Compound	Space group	Theory	Result
LuPdCuCd	F-43m	r²SCAN	dip position in the reflection spectrum 430 nm; reflectivity at the dip wavelength 27 %
tetragonal lanthanum platinum gold arsenide La2Pt3AuAs4	P-4m2	r²SCAN	unscreened Drude ħω_p 3.55 eV; smallest principal value of unscreened ħω_p 2.29 eV; energy of the lowest plasmon mode 13.36 eV; absorptance averaged over the solar spectrum in the opaque limit 46 %; light transmittance τ_v of a 10 nm layer 27 %; spectral width of the hyperbolic regime 0.00 eV